Q: What does DFT-r2SCAN give for scandium cobalt nickel boride (ScCo₂NiB) (space group No. 123)?
A: The d(log moment)/d(log volume) is 3.22 and the bulk modulus is 150 GPa.

Task: estimate the r2SCAN+U result for Na2MnP5O15 (space group P21/m).
Answer: d(log moment)/d(log volume) 0.04 and bulk modulus 35.3 GPa

Q: What does DFT-r2SCAN give for the Sc-Mn-Rh compound Sc₂MnRh₃ (space group No. 65)?
A: The d(log moment)/d(log volume) is 0.38 and the bulk modulus is 157 GPa.

Task: estimate the DFT-r2SCAN result for the La-Zn compound La₅Zn (space group No. 123).
Answer: d(log moment)/d(log volume) 1.75 and bulk modulus 28.9 GPa